{"formula": "LaMo6S8", "sg": "R-3", "case": "r2SCAN structure", "xc": "PBEsol", "ρλ along the a axis at constant λ [×10⁻¹⁶ Ω m²]": 80.4, "resistivity–mean free path product for transport along c, constant-λ approximation [×10⁻¹⁶ Ω m²]": 27.1, "ρ_0λ from the directionally averaged conductivity in the constant-mean-free-path approximation [×10⁻¹⁶ Ω m²]": 48.6}
{"formula": "diamond cubic Si", "case": "niobium at a substitutional site (Nb_{Si}), 1E20 defects/cm3 of charge +1, Nb relaxes away from the ideal site, phonon scattering by carriers not included", "xc": "r²SCAN + T-matrix and Boltzmann transport", "remark": "this method missed its lab check on dopants that give free carriers", "LTC at 300 K with the defect modelled solely by its mass difference ΔM [W/m·K]": 88.8, "phonon thermal conductivity at 300 K with defect-induced force-constant changes but no mass difference [W/m·K]": 83.2}
{"formula": "gaseous PBr3", "case": "name: phosphorus tribromide", "xc": "ωB97M-V//ωB97X-D3(BJ)", "remark": "not checked against measurements", "adiabatic ionization energy (AIE) [eV]": 9.37, "vertical electron affinity EA_v [eV]": 0.22, "adiabatic electron affinity EA_ad [eV]": 1.61, "first VDE of the corresponding monoanion [eV]": 3.60}
{"formula": "gas-phase ligand exchange TiCpCl3 + Al(CH3)3 → Ti(CH3)CpCl2 + Al(CH3)2Cl", "xc": "ωB97M-V//ωB97X-D3(BJ)", "remark": "not checked against measurements", "enthalpy change of the reaction at 298 K [kJ/mol]": -16.7, "Gibbs free energy of reaction at 100 °C and 1 bar [kJ/mol]": -12.8, "Gibbs free energy of reaction at 200 °C and 1 bar [kJ/mol]": -12.1, "Gibbs free energy of reaction at 300 °C and 1 bar [kJ/mol]": -11.6, "Gibbs free energy of reaction at 400 °C and 1 bar [kJ/mol]": -11.1}
{"formula": "interstitial H in amorphous In-Ga-Zn oxide (In:Ga:Zn = 10:1:1)", "case": "28 sampled sites that can trap electrons, Fermi level at the conduction band minimum", "xc": "HISS", "remark": "a learned potential made the glass", "fraction of sites for which q = +1 is the stable charge state [%]": 100}
{"formula": "LiGe", "sg": "I4₁/a", "case": "r2SCAN-optimized geometry", "xc": "PBEsol + Boltzmann transport with a constant mean free path", "remark": "the same calculation in r2SCAN missed its lab check; a component's sign depends on the scattering that is assumed", "ordinary low-field Hall coefficient R_H for B ∥ a at 295 K (negative for electrons) [×10⁻¹⁰ m³/C]": -7.55, "ordinary weak-field Hall coefficient at 295 K with the field along the c axis (negative for electron-like carriers) [×10⁻¹⁰ m³/C]": -6.13, "orientation-averaged normal Hall coefficient at 295 K (low field, negative for n-type conduction) [×10⁻¹⁰ m³/C]": -7.08}
{"formula": "glassy InGaZnO₄", "case": "nearest metal to an H on metal at an O vacancy holding two H (charge +2)", "xc": "HSE06 ΔSCF on r²SCAN geometries", "remark": "not checked against measurements; a learned potential made the glass; some sites include a lasting rearrangement of the glass", "1-sigma scatter of the Ga 2p core-electron binding energy shift (ΔCEBE) across 6 sites where the atom concerned is gallium [eV]": 0.23, "1-sigma scatter of the Zn 2p core-electron binding energy shift (ΔCEBE) across 5 sites where the atom concerned is zinc [eV]": 0.46}
{"formula": "Mo(110) (clean surface)", "case": "reaction HBpin → B(pin)* + H* (HBpin = pinacolborane), supercell area of 1.12 nm²", "xc": "optB88-vdW//r²SCAN+rVV10", "remark": "r2SCAN+rVV10 missed its lab check on barriers", "energy barrier with respect to the adsorbed state [eV]": 0.09, "ΔE_TS (vs. separated reactants) [eV]": -1.71}
{"formula": "Co(0001) (clean surface)", "case": "reaction Ru(EtCp)2 → Ru(EtCp)* + EtCp* (Ru(EtCp)2 = bis(ethylcyclopentadienyl)ruthenium) at a full inhibitor layer of acetylacetone (enol) (bound by Hacac → C5H7O2* + ½ H2; 2.7 per nm²), supercell area of 1.47 nm²", "xc": "rev-vdW-DF2//r²SCAN+rVV10", "remark": "not checked against measurements; from a constrained structure, not a true saddle", "ΔE_TS (vs. separated reactants) [eV]": 4.49, "energy barrier with respect to the adsorbed state [eV]": 5.15, "ΔE_TS = E_TS(with inhibitor) − E_TS(without inhibitor), best site on each surface [eV]": 4.87}
{"formula": "wurtzite AlN alloyed with Lu at 16.7% of the cation sites", "case": "ε = 0% (biaxial), (0001) film, Al₄₀Lu₈N₄₈ SQS supercell, collective wurtzite-to-wurtzite inversion via the layered-hexagonal geometry", "xc": "r²SCAN+rVV10", "mean anion shift relative to the cation sublattice [Å]": 1.145, "average dynamical charge per anion along the switching path [e]": -2.99}
{"formula": "Ni–ligand bond scission on Al/Ni-terminated NiAl(110) (Ni(cyclo[CCHCHCHCH])* → Ni* + cyclo[CCHCHCHCH]*)", "xc": "optB88-vdW//rev-vdW-DF2", "remark": "this method puts whole depositions too far uphill", "surface reaction energy ΔE, each adsorbate in its own cell [eV]": 0.66}
{"formula": "amorphous 3:1:2 indium-gallium-zinc oxide", "case": "O atom (bonded to 4 In; 3.47 Å from the defect) at interstitial H (charge +1; as a hydroxyl; nearest metals Zn at 2.2 Å, Ga at 2.5 Å, In at 2.6 Å, In at 2.9 Å and In at 2.9 Å)", "xc": "HSE06 on r²SCAN geometries", "remark": "such values missed their lab check; a learned potential made the glass", "C_Q(¹⁷O) [MHz]": -2.58}
{"formula": "bare ruthenium (0001) substrate", "case": "band of the in-plane vibration of H bonded to three Ru (the higher in wavenumber of 2 such; one mode per cell) at the reacting site after the step H2O → OH* + H* (H2O dissociates at a bond to H), simulation cell of 1.0 nm²", "xc": "r²SCAN+rVV10", "remark": "such values missed their lab check in r2SCAN+rVV10; the product may have lower forms", "harmonic frequency [1/cm]": 829, "harmonic band position after H → D exchange [1/cm]": 586}
{"formula": "reaction Ru(tmm)(CO)3(g) + SiH3N(CH3)2(g) → RuSi(s) + CH3NCH2(g) + 4/3 CH3CCH(g) + 3 CO(g) + 7/3 H2(g)", "case": "tmm: trimethylenemethane", "xc": "ωB97M(2) with measured sublimation enthalpies and rev-vdW-DF2's formation energy of the solid", "remark": "the same calculation in ωB97M-V missed its lab check", "change in enthalpy on reaction, ΔH, at 298 K [eV]": 3.64}
{"formula": "gas-phase reaction SiH3CH3 → SiHCH3 + H2", "xc": "optB88-vdW//PBE0-D3(BJ)", "remark": "not checked against measurements", "reaction enthalpy Δ_rH at T = 298 K [kJ/mol]": 224.1}
{"formula": "gas-phase reaction Hf(MeCp)2(CH3)2 + cyclo[OSiH2OSiH2OSiH2] → Hf(OSiH2OSiH2OSiH2CH3)(MeCp)2(CH3)", "case": "second reactant: a molecular model of a siloxane ring of three Si; surface modeled: silica", "xc": "transition-state theory with Eckart tunneling on r²SCAN-D4//ωB97X-D3(BJ)", "remark": "not checked against measurements", "base-10 logarithm of the limiting high-pressure rate constant k_∞ in cm³ molecule⁻¹ s⁻¹ at 100 °C": -29.0, "base-10 logarithm of the limiting high-pressure rate constant k_∞ in cm³ molecule⁻¹ s⁻¹ at 200 °C": -26.6, "base-10 logarithm of the limiting high-pressure rate constant k_∞ in cm³ molecule⁻¹ s⁻¹ at 300 °C": -25.0, "base-10 logarithm of the limiting high-pressure rate constant k_∞ in cm³ molecule⁻¹ s⁻¹ at 400 °C": -23.8}
{"formula": "the gas-phase dissociative ionization e⁻ + Ta(NtBu)Br2 → Ta(NtBu)Br + Br⁺ + 2 e⁻", "xc": "B2GP-PLYP-D3(BJ)//ωB97X-D3(BJ)", "remark": "not checked against measurements; a ground state's spin is unsure", "0 K thermochemical threshold energy [eV]": 16.42}
{"formula": "Cu(111) (clean surface)", "case": "reaction [C2F3O2]* + Ru(tmm)(CO)3 → [C2F3O2]Ru(tmm)(CO)2* + CO (Ru(tmm)(CO)3 = tricarbonyl(trimethylenemethane)ruthenium) at a full inhibitor layer of CF3COOH (bound by CF3COOH → C2O2F3* + ½ H2; 6.1 per nm²), supercell area of 1.48 nm²", "xc": "r²SCAN+rVV10", "remark": "not checked against measurements; a higher saddle may lie on the way; a spectator ligand has slipped on or left its metal", "ΔE_TS (vs. separated reactants) [eV]": 2.43, "energy barrier with respect to the adsorbed state [eV]": 2.77}
{"formula": "O at an interstitial site in amorphous In-Ga-Zn oxide (In:Ga:Zn = 3:1:1 at. ratio)", "case": "at a site where it rests at charge 0 as a peroxide ion, with O bonded to In at 2.16 Å, In at 2.19 Å, and O bonded to In at 2.16 Å, In at 2.19 Å, Zn at 2.48 Å", "xc": "DD-PBE0", "remark": "a learned potential made the glass; not checked against measurements, and a related check on crystals missed; a single hole may be bound too weakly; one site in one model", "(-1/0) CTL below the CBM [eV]": 0.89, "(-2/-1) CTL below the CBM [eV]": 1.04, "(-1/0) CTL above the VBM [eV]": 2.01, "(-2/-1) CTL above the VBM [eV]": 1.86}
{"formula": "the aqueous conversion of [FeCl3(H2O)3] (distorted octahedral, sextet) to [FeCl3(H2O)] (tetrahedral, sextet)", "case": "balanced by liquid water", "xc": "r²SCAN-D4/SMD//B3LYP-D4 with no outer waters", "remark": "not checked against measurements", "standard Gibbs energy difference (products − reactants) at 25 °C [kJ/mol]": 6.2}
{"formula": "Si₂N₂O", "sg": "Cmc2₁", "case": "vacancy-carbon pair (V_{O}–C_{N}), charge 0, spin 1/2, about C1 symmetry, nucleus: Si with 1 O at 1.63 Å, 2 N at 1.72 Å and 1 C at 1.82 Å, 1.82 Å from the atom with the most spin", "xc": "DD-PBE0 on HSE06 geometries", "Voronoi atomic spin population ρ [electrons]": 0.013}
{"formula": "alpha-GaN", "case": "hydrogen-vacancy pair (Hᵢ–V_{Ga}), charge +1, spin 3/2, about Cs symmetry, nucleus: H with 1 N at 1.02 Å, part of the defect, 2.7 Å from the atom with the most spin", "xc": "HSE06", "remark": "a state with opposed spins is lower; the ground state is unsure", "¹H principal hyperfine coupling constant (smallest in magnitude) [MHz]": -1.55, "intermediate-magnitude principal value of the ¹H hyperfine tensor [MHz]": -1.59, "¹H A-tensor principal component of greatest magnitude [MHz]": 3.36}
{"formula": "gaseous CH3CH2CH2CHNH2", "xc": "ωB97M-V//ωB97X-D3(BJ)", "remark": "not checked against measurements", "adiabatic ionization energy (AIE) [eV]": 5.44}
{"formula": "HfO₂", "sg": "Pca2₁", "case": "oxygen interstitial (Oᵢ), charge -1, spin 1/2, about C1 symmetry, nucleus: O with 3 Hf at 2.01 to 2.22 Å, 3.93 Å from the atom with the most spin", "xc": "HSE06", "remark": "this charge is never the stable one; the electron may be partly the host's own", "¹⁷O A-tensor eigenvalue of smallest magnitude [MHz]": 0.90, "¹⁷O principal hyperfine coupling constant (middle by magnitude) [MHz]": 1.01, "largest-magnitude principal value of the ¹⁷O hyperfine tensor [MHz]": -8.56, "core correction A_1c to the ¹⁷O Fermi-contact hyperfine coupling [MHz]": 2.40}